First-principles data

compound; space group; case; method; remark; result
a 5-atom Ti cluster on Si(111), with one CH3 on each top Si atom; -; lowest form found, unreacted with the surface; PBEsol; "the same calculation in r2SCAN+rVV10 missed its lab check; may include a change of the surface itself; includes a change of depth between the clusters; rests on an intact structure that is metastable against reacting with the surface"; energy required to break up into separate 3- and 2-atom clusters on the surface 2.79 eV
step Al(CH3)3Cl* + Cu* -> Al(CH3)2Cl* + Cu(CH3)* over Al/Cu-terminated η2-CuAl(001), axes b < c < a; -; -; harmonic transition-state theory on RPBE//rev-vdW-DF2; -; "200 °C forward rate constant per site at unit coverages, log10(k/s⁻¹) 8.0; 300 °C forward rate constant per site at unit coverages, log10(k/s⁻¹) 9.0; 400 °C forward rate constant per site at unit coverages, log10(k/s⁻¹) 9.7; log10 of the reverse rate constant in s⁻¹ at 300 °C, per site at unit coverages 3.7"
diffusion of the interstitial F along the Σ7 (321)[-111] symmetric tilt grain boundary in CsCl-type RuAl; -; -; RPBE; "not checked against measurements; some host atoms leave their sites in the lowest form"; "Em along [-111] 0.68 eV; Em along [1-45] 1.93 eV; lowest-direction migration energy relative to bulk 0.58 eV; migration barrier in the easiest direction minus the bulk's, plus the segregation energy -1.50 eV"
cubic AlNi; Pm-3m; tin diffusion by exchange with a vacancy, starting from Sn on Ni's site and a vacancy of Ni, whose lowest pair has Sn moved to Al's site; optB86b-vdW on r2SCAN geometries; "not checked against measurements; an upper bound; activation energies built on it missed their lab check"; "barrier to long-range 3D migration 2.40 eV; E_saddle,max (solute hops) − E_min (solute–vacancy pair) 1.26 eV"
MoC; P-6m2; Zr migration by the vacancy mechanism, on Mo's site, paired with a vacancy of Mo, rich limits set by the pure elements or spontaneous vacancies, ignoring other compounds; r2SCAN; "this method missed its lab check; diffusion in real samples may be far faster"; "activation energy of diffusion with equilibrium vacancies, Mo-rich 8.48 eV; activation energy of diffusion with equilibrium vacancies, C-rich 8.05 eV"
Ru(tmm)(CO)3* → Ru(CO)3* + tmm* on Ru(10-15) precovered with 8.9 O per nm²; -; 1.69 nm² cell, tmm: trimethylenemethane; r2SCAN+rVV10//rev-vdW-DF2; "the same calculation in rev-vdW-DF2 missed its lab check on clean surfaces' barriers; the layer has a lower arrangement that the search missed; the layer rearranges into a higher form than its reference, and a lower one may exist; the search may have missed a lower arrangement of the layer; the clean surface's value is doubtful"; ETS(covered) − ETS(clean), both relative to the gas phase 2.95 eV
RhCl(CO)2* → Rh(CO)2* + Cl* on H-precovered Al/Rh-terminated RhAl(110) (11.9 H/nm²); -; 1.01 nm² cell; optB88-vdW//rev-vdW-DF2; "the same calculation in rev-vdW-DF2 missed its lab check on clean surfaces' barriers; the barrier may be too high, as the path starts above the reactants' lowest state; the saddle has no imaginary mode on a rigid slab"; "barrier height from the adsorbed reactant to the transition state 0.65 eV; saddle-point energy with respect to the gaseous reactant -2.35 eV"
alpha-quartz SiO2; P3221; Hf_Si-Hf_Si associate, charge +1, spin 1/2, about C1 symmetry, nucleus: O with 1 Si at 1.61 Å and 1 Hf at 1.90 Å, 2.51 Å from the atom with the most spin; PBEsol on HSE06 geometries; -; "a_iso(¹⁷O) -4.20 MHz; ¹⁷O anisotropic HFCC A_aniso (A∥ = A_iso + 2A_aniso) -13.3 MHz; eQV_zz/h at the ¹⁷O nucleus -2.25 MHz; spin density integrated over the atom's Voronoi cell 0.082 electrons"
hexagonal NbB2; P6/mmm; Ta_i defect; r2SCAN; -; "Bader charge on Ta 0.90 e; local magnetic moment on Ta 0 μ_B; defect relaxation volume 30.0 Å3; shortest Ta-B interatomic distance 2.23 Å; shortest Ta-Nb interatomic distance 2.56 Å"
hexagonal AlTi2N; P63/mmc; Sn_i diffusion; RPBE on r2SCAN geometries; not checked against measurements; "barrier to migration parallel to the (001) plane 1.19 eV; upper-bound activation energy for migration in three dimensions 11.97 eV; formation energy of the highest transition state for Sn migration, referenced to bulk Sn 3.45 eV"
amorphous indium gallium oxide with an atomic In:Ga ratio of 2:1; -; "O atom (bonded to 3 In and 1 Ga; 3.16 Å from the defect) at an O vacancy (charge +2; the missing O was bonded to 2 In and 2 Ga; nearest metals In at 1.8 Å, Ga at 2.1 Å, In at 2.2 Å, Ga at 2.6 Å and Ga at 3.4 Å)"; r2SCAN; "not checked against measurements; a learned potential made the glass; includes a lasting rearrangement of the glass; without the cell's charged background, about 0.2 eV higher per unit of positive charge; with the core hole its sign may differ"; "initial-state O 1s core-level binding energy shift relative to the O average in the defect-free film 0.04 eV; initial-state oxygen 1s core-electron binding energy minus that of the same atom without the defect -0.14 eV"
V_O–N complex near the a-Al2O3/bixbyite In2O3(001) interface; -; 1.2 Å into the amorphous Al2O3 from interface 1; TASK; "one site in one model; the passivant doesn't stay bonded at the defect; includes a wider rearrangement of the stack; the same calculation in HSE06 missed its lab check"; E(+5/+4) − EV in bixbyite In2O3 0.56 eV
wurtzite AlN; P63mc; Ge on Al's site next to Zn on Al's site, charge 0, atom: Zn with 4 N at 2.00 to 2.06 Å, part of the defect; r2SCAN ΔSCF; such values missed their lab check, which had only other elements; "Zn 2p XPS chemical shift vs. Zn on the Al site (q = -1) 0.57 eV; initial-state contribution to the Zn 2p core-level shift relative to substitutional Zn on the Al site in charge state -1 0.58 eV; core-hole screening contribution to the Zn 2p binding-energy shift with respect to substitutional Zn_Al with charge -1 -0.01 eV"
2H-WSe2 (space group P63/mmc) with Re replacing 2% of the W atoms (3.2×10²⁰ cm⁻³); -; bulk layered crystal, periodic array of neutral dopants, at the undoped r2SCAN+rVV10 lattice, site symmetry mm2, no spin-orbit coupling; r2SCAN on r2SCAN+rVV10 geometries; "not checked against measurements; another form is close in energy, and other methods may prefer it"; "calculated mean energy of the majority-spin Re d level in the gap relative to the VBM 0.84 eV; calculated minimum energy of the spin-majority Re d level in the band gap, measured from the valence band maximum 0.78 eV; calculated upper edge of the majority-spin Re d in-gap level relative to the VBM 0.87 eV; filling fraction of the majority-spin Re d state in the bandgap 100 %; Re weight of the majority-spin Re d level in the band gap 31 %"
amorphous HfO2 with 6.7 F/nm²; -; ligand transfer F* + Hhfac → hfac* + HF, which hands hfac to a top Hf atom (originally bonded to 5 F and 1 O), 1.19 nm² cell; rev-vdW-DF2//r2SCAN+rVV10; "r2SCAN+rVV10 missed its lab check on barriers; a higher saddle may lie on the way; a lower path may exist; a more strongly bound state lies off this path; one patch of a glass that a learned potential made; the barrier may be largely the molecule's release from another site; the surface is metastable, as it has a lower form"; overall activation energy with desorption included, taken as the largest climb from any state to a later one 0.98 eV
Ti diffusion along the coincidence interface of Rh(111) with Ti-terminated TiN(111); -; matched at 16:13 surface cells, rotated by 13.9°, TiN strained by -0.4% and -0.4%; PBEsol; "the same calculation in r2SCAN missed its lab check; an idealized interface; metastable, as the host can rebuild around the defect"; "vacancy-mediated migration barrier of substitutional Ti on Rh sites along [-101], as an Ti–vacancy pair 2.01 eV; vacancy-mediated migration barrier of substitutional Ti on Rh sites along [1-21], as an Ti–vacancy pair 2.01 eV"
Ge; Fd-3m; ordered alloy with Zn substituting for 1 of 16 Ge atoms, neutral Ge15Zn cell of symmetry F-43m, in shear on (111) along [11-2], other stresses relaxed; PBEsol; -; "true shear stress at a shear strain of 1.4% 0.39 GPa; true shear stress at a shear strain of 3.5% 0.93 GPa; true shear stress at a shear strain of 7% 1.78 GPa; true shear stress at a shear strain of 10.5% 2.62 GPa; true shear stress at a shear strain of 14% 3.28 GPa; true shear stress at a shear strain of 17.5% 3.84 GPa"
activated complex in the gas-phase protolytic reaction between Rh(OH)2F4 and H2O that yields Rh(OH)3F3 and HF; -; quartet path; ωB97X-D3(BJ); -; "length of the forming H–F bond 0.94 Å; Mayer bond order between the bond-forming H and F atoms 0.91"
polar o-phase (Pca21) Hf0.5Zr0.5O2(001) with RuAl(110) top and bottom contacts shorted together; -; 8 cation planes thick, ordered alloy, CsCl-type RuAl strained to fit the film, abrupt single-domain model, polarization counted from cubic fluorite, with 1/2 O removed for each outermost cation at its top interface, at the bottom electrode; spin-polarized r2SCAN+rVV10 on geometries relaxed without spin; "the same calculation in r2SCAN+rVV10 missed its lab check; includes any change in the interface's bonding"; ferroelectric modulation of the electron barrier height (polarisation away from minus towards the electrode) -0.12 eV
amorphous Ga-Zn oxide (Ga:Zn = 1:2); -; "Zn atom (neighbours O at 1.96, 1.99, 2.04 and 2.17 Å; nearest metal Zn at 3.00 Å; 2.27 Å from the defect) at interstitial H (charge +1; as a hydroxyl; nearest metals Zn at 2.3 Å, Zn at 2.5 Å, Ga at 2.6 Å, Zn at 2.8 Å and Zn at 2.9 Å)"; HSE06 ΔSCF on r2SCAN geometries; "not checked against measurements; a learned potential made the glass; without the cell's charged background, about 0.2 eV higher per unit of positive charge"; Zn 2p binding energy relative to the average for zinc in the defect-free film 0.12 eV
3C-SiC; F-43m; Au on Si's site, 3C polytype, charge +1, spin 1, about C1 symmetry, nucleus: Au with 4 C at 2.10 to 2.12 Å, part of the defect, 2.12 Å from the atom with the most spin; DD-PBE0 on HSE06 geometries; "transition-metal guests' couplings missed their lab check; the ground state is unsure; the orbital term is left out, and may be large"; "¹⁹⁷Au Fermi contact term a_iso -64.3 MHz; b(¹⁹⁷Au) (A∥ = A_iso + 2b) -10.4 MHz"
reaction Mo(PF3)6* → Mo(PF3)5* + PF3* on Si-terminated tetragonal MoSi2(112) precovered with 1.8 PF3 per nm²; -; 1.65 nm² cell; rev-vdW-DF2; "this method missed its lab check on clean surfaces' barriers; the layer rearranges into a lower form than its reference; counts from the reactant's rearranged layer"; barrier height from the adsorbed reactant to the transition state 1.23 eV
ScAl; Pm-3m; free-standing 0.95 nm thick (110) film, 4 atomic layers, 300 K, current along [001]; RPBE on rescaled r2SCAN geometries; not checked against measurements; "conductance per unit width in the ballistic limit (Fermi energy shifted by -0.2 eV) 3.68 G₀/nm; conductance per unit width in the ballistic limit (Fermi energy shifted by -0.1 eV) 4.74 G₀/nm; conductance per unit width in the ballistic limit (Fermi energy shifted by +0.1 eV) 5.44 G₀/nm; conductance per unit width in the ballistic limit (Fermi energy shifted by +0.2 eV) 5.97 G₀/nm"
In-segregated Cu(111)/3C-SiC(-1-1-1) coincidence interface, C-terminated; -; substituting on the most compressed Cu site, one solute atom per 0.72 nm², matched at 13:9 surface cells, rotated by 13.9°, SiC strained by -1.4% and -1.4%; r2SCAN; "not checked against measurements; an idealized interface, with no sites tried inside the SiC"; solute binding energy relative to a substitutional site in bulk Cu, negative if bound -0.12 eV
solid Ga(C13H25N2)(Me)2 (C13H25N2 has SMILES CC(=CC(C)=NC(C)(C)C)[N-]C(C)(C)C); -; molecular crystal, space group Fdd2, 2 formula units per primitive cell, hypothetical packing copied from the Al analogue; rev-vdW-DF2; -; "mass per unit volume 1.239 g/cc; length of the shortest crystallographic axis 8.037 Å; second largest of the lattice parameters a, b and c 17.693 Å; largest unit cell dimension 23.301 Å"
bare (010) β-Ga2O3; -; "Cl atom (bonded to Hf; Cl-Hf 2.36 Å) of intact adsorbed HfCl4, coverage 0.73 per nm²"; HSE06 ΔSCF on r2SCAN+rVV10 geometries; "its lab check passed, but had no case like this; the surface is metastable, as it has a lower form; at best metastable, as a reacted form is lower; a bond of the surface opens"; binding energy Eb of the chlorine 2p3/2 level with respect to the vacuum level of the surface without adsorbates (calibrated to one measured line) 204.10 eV
As-vacancy defect near the interface of pseudomorphically strained Al0.25Ga0.75As on GaAs(001); -; 5.0 Å into the Al0.25Ga0.75As from interface 1, at a site bonded to 1 Al + 3 Ga; HISS; "one site in one model; a metastable level in HSE06; the same calculation in HSE06 missed its lab check"; (+3/+2) charge transition level above the VBM of GaAs 0.21 eV
CuAu-I ordered GaInAs2; -; S_As-V_In associate, an ordered alloy, in its lowest form at each charge; HSE06; "the spin is unsure; not checked against measurements"; "P_min (q = 0), lowest principal value of the elastic dipole tensor Pij (P > 0 for expansion) -13.7 eV; second-largest principal component of the elastic dipole tensor for charge state 0 (positive if the defect expands the lattice) -9.1 eV; largest principal value of the elastic dipole tensor in charge state 0 (positive for lattice expansion) -3.0 eV"
amorphous indium gallium oxide with an atomic In:Ga ratio of 1:5; -; "O atom (bonded to 2 In and 2 Ga; 3.97 Å from the defect) at an O vacancy (charge +2; the missing O was bonded to 1 In and 2 Ga; nearest metals Ga at 1.7 Å, Ga at 2.3 Å, In at 2.5 Å, Ga at 3.0 Å and Ga at 3.2 Å)"; r2SCAN; "such values missed their lab check; a learned potential made the glass; the sign means little, as η is near 1"; "¹⁷O QCC (C_Q) 2.04 MHz; quadrupole asymmetry parameter η 0.97"
conversion of aqueous [Ga(C5H7O2)(H2O)4]²⁺ to [Ga(C5H7O2)2(H2O)2]⁺ with uptake of one C5H7O2⁻ and loss of 2 H2O; -; ligand, in any protonation state: acetylacetonate; r2SCAN-D4/SMD//B3LYP-D4 with no outer waters; "the same calculation in ωB97M-V/SMD missed its lab check; the method's mean absolute error on like measurements is 10.1 log units"; decadic logarithm of the complexation constant at 25 °C 20.2
GaN; -; Li_Ga-F_i associate, charge -2, spin 1/2, about Cs symmetry, nucleus: N with 4 Ga at 1.93 to 1.98 Å, 2.84 Å from the atom with the most spin, mean of 2 alike; HSE06; -; "¹⁴N principal hyperfine coupling constant (smallest in magnitude) 1.33 MHz; intermediate-magnitude principal value of the ¹⁴N hyperfine tensor 1.40 MHz; largest-magnitude principal component of the nitrogen-14 hyperfine interaction 4.92 MHz; core-polarization correction to the ¹⁴N Fermi-contact hyperfine coupling -0.93 MHz"
the gas-phase oxidative addition W(CO)5 + CH3OH → WH(CH3O)(CO)5; -; -; PW6B95-D3(BJ)//ωB97X-D3(BJ); "the same calculation in ωB97M-V missed its lab check on transition metals' reaction enthalpies; the path may end in a higher isomer of the product"; enthalpy of reaction at 298 K -16.0 kJ mol⁻¹